| formula | symmetry | case | theory | remark | substitution energy E_sub [eV] |
|---|---|---|---|---|---|
| In₂Ga₅P₇ | Cm | Cd_{In} defect (site 2 of 2), site fraction 1/4 | WC | doubtful: it includes the strain energy of another functional's geometry | 0.85 |